Calculated properties

## otherwise H-terminated diamond (111) surface, reaction H(g) + SiH2Cl* → SiH2* + HCl(g) (abstraction by a radical) at a surface C atom, neighbouring C atom carrying H, lateral cell area 0.88 nm²
HSE06-D3(BJ)//r2SCAN+rVV10 results
remark: not checked against measurements
adsorption energy before reaction (negative if bound): -0.03 eV
reaction energy (from the separated reactants to the separated products): 0.02 eV
reaction energy (from the separated reactants to the adsorbed products, before desorption): -0.14 eV
desorption energy of the gaseous product: 0.16 eV

## hydroxylated monoclinic ZrO2(-111) with 4.5 bridging OH/nm², reaction O-H* + AlMe2Cl → O-AlMeCl* + CH4 (first ligand exchange), surface supercell of 1.33 nm²
RPBE//r2SCAN+rVV10 results
remark: not checked against measurements
adsorption energy before reaction (negative if bound): -1.26 eV

## amorphous SiO2 with 1.4 free OH per nm², etch step (*O)2SiF2 + HF(g) → (*O)SiF3 + *OH (HF breaking the Si-O back bond, with a neighbouring group of the surface as the proton's relay; once the site has reacted with 1 HF), at the Si that starts bonded to F at 1.58, F at 1.58, O at 1.59 and O at 1.61 Å, whose 1.61 Å bond breaks, 1.45 nm² cell
HSE06-D3(BJ)//r2SCAN+rVV10 results
remark: not checked against measurements; one patch of a glass that a learned potential made; one site of one small amorphous model; the surface is metastable, as it has a lower form
adsorption energy before reaction (negative if bound): -0.45 eV

## (2×1) dimer reconstruction of silicon (100) bearing one chemisorbed hydrogen atom on each dimer atom, reaction Si-H* + Si3H8 → Si-SiH2(SiH3)* + SiH4 (ligand exchange on a hydrogen-ended surface), simulation cell of area 1.18 nm²
RPBE//r2SCAN+rVV10 results
remark: not checked against measurements
adsorption energy before reaction (negative if bound): 0.43 eV
reaction energy (from the separated reactants to the separated products): 0.09 eV
reaction energy (from the separated reactants to the adsorbed products, before desorption): 0.34 eV
desorption energy of the gaseous product: -0.24 eV

## amorphous Si3N4 with 4.3 F and 4.3 NH per nm², etch step (*N)SiF3 + ClF3(g) → *N(ClF2) + SiF4(g) (ClF3 breaking the last Si-N back bond; once the site has reacted with 2 HF), at the Si that starts bonded to F at 1.57, F at 1.58, F at 1.58 and N at 1.67 Å, whose 1.67 Å bond breaks, 1.16 nm² cell
HSE06-D3(BJ)//r2SCAN+rVV10 results
remark: not checked against measurements; one patch of a glass that a learned potential made; one site of one small amorphous model; the surface is metastable, as it has a lower form
adsorption energy before reaction (negative if bound): -0.33 eV

## hydroxylated hexagonal La2O3(0001), with 10.0 OH per nm², etch step HF(g) → F (on 1 La) + H (on 1 OH), with the surface's La-O parted (HF splitting its H-F bond, starting over La and O), 1.20 nm² cell
RPBE//r2SCAN+rVV10 results
remark: not checked against measurements; the surface has many forms, and lower ones may exist; the surface is metastable, as it has a lower form
adsorption energy before reaction (negative if bound): -0.44 eV
reaction energy (from the separated reactants to the product): -0.76 eV

## adsorbate-free Re(0001), reaction W(CO)6 → W(CO)5* + CO* (dissociative adsorption), surface supercell of 1.05 nm²
rev-vdW-DF2//r2SCAN+rVV10 results
remark: not checked against measurements
adsorption energy before reaction (negative if bound): -2.99 eV
reaction energy (from the separated reactants to the product): -2.93 eV
reaction energy (from the separated reactants to the product, at the best site found): -3.71 eV

## Ge(110) terminated with one H per outermost Ge atom, etch step (*Ge)(*GeH)GeBr2 + Br2(g) → (*GeH)GeBr3 + *GeBr (Br2 breaking the Ge-Ge back bond; once the site has reacted with 1 HBr), cell area 1.36 nm²
ωB97M-V//r2SCAN+rVV10 results
remark: not checked against measurements
adsorption energy before reaction (negative if bound): -0.33 eV
reaction energy (from the separated reactants to the product): -3.12 eV

## clean (001) surface of anatase TiO2, etch step *TiCl + HCl(g) → *TiCl-Cl + H (on 1 O) (HCl splitting its H-Cl bond; once the site has reacted with 1 HCl), cell area 1.28 nm²
ωB97M-V//r2SCAN+rVV10 results
remark: not checked against measurements; the surface is metastable, as it has a lower form
adsorption energy before reaction (negative if bound): -0.25 eV

## β-phase Ga2O3(010) surface after hydroxylation, with areal densities of 5.8 nm⁻² for terminal OH and 5.8 nm⁻² for bridging OH, reaction O-H* + Sn(OMe)4 → O-Sn(OMe)3* + MeOH (first ligand exchange), surface supercell of 1.37 nm²
RPBE//r2SCAN+rVV10 results
remark: not checked against measurements; other bonds change too
adsorption energy before reaction (negative if bound): -0.47 eV

## GaN(10-10), otherwise clean, with a single In in the closest top site of the same kind not bonded to the site, reaction NH3(g) + CH3* → NH2* + CH4(g) (exchange with a surface group; the molecule's H atom bonds to the surface group's C atom, and the rest of the molecule stays on the surface) at a surface Ga atom, neighbouring N atom carrying H, lateral cell area 1.32 nm²
RPBE//r2SCAN+rVV10 results
remark: not checked against measurements
adsorption energy before reaction (negative if bound): -0.97 eV
reaction energy (from the separated reactants to the separated products): -0.87 eV
reaction energy (from the separated reactants to the adsorbed products, before desorption): -0.75 eV
desorption energy of the gaseous product: -0.12 eV

## HfF4(100) facet, ligand transfer F* + Ga(CH3)3 → CH3* + GaF(CH3)2, which hands CH3 to a top Hf atom (originally bonded to 6 F), cell area 1.52 nm²
RPBE//r2SCAN+rVV10 results
remark: not checked against measurements
adsorption energy before reaction (negative if bound): 0.29 eV
reaction energy (from the separated reactants to the separated products): 1.03 eV
reaction energy (from the separated reactants to the adsorbed products, before desorption): 0.30 eV
desorption energy of the gaseous product: 0.73 eV